## L12 TiCo3 [Pm-3m]
EAM (force field) results
compression modulus: 155 GPa

## SnBiSbS4 [R3m]
DFT-LDA results
compression modulus: 50 GPa